DFT results

Bi<sub>2</sub>InSe<sub>4</sub>Cl [C2/m, No. 12]
functional: PBEsol+D3
volume: 25.2 Å³ per atom